Calculated properties

We ran HSE06 ΔSCF on r2SCAN+rVV10 geometries on a surface Zn atom (bonded to 3 O, and to O of the adsorbate; 1.6 Å below the adsorbate-free surface's top heavy atom) beside reacted acetic acid (split into C2H3O2 (on In and Zn) and H (on O)) on pristine am-InGaZnO$_{4}$ surface (at a coverage of 0.86/nm²) (remark: its lab check passed, but had no case like this; one small patch, and a learned potential made the glass; other products may be lower) and found that its Zn 2p3/2 BE shift from the substrate signal is 0.57 eV.

We ran HSE06 ΔSCF on r2SCAN+rVV10 geometries on a surface Zn atom (bonded to 3 O, and to Cl of the adsorbate; 1.3 Å below the adsorbate-free surface's top heavy atom) beside reacted SiCl4 (split into Cl3Si (on O) and Cl (on Zn)) on hydroxylated wurtzite ZnO(0001) with a bridging OH density of 5.6 × 10¹⁴ cm⁻² (at a coverage of 0.92/nm²) (remark: its lab check passed, but had no case like this; the slab has an unscreened polarization field; the slab's own field lowers the top's lines by roughly 0.2 eV against the substrate's; other products may be lower) and found that its Zn 2p3/2 BE shift from the substrate signal is 0.08 eV.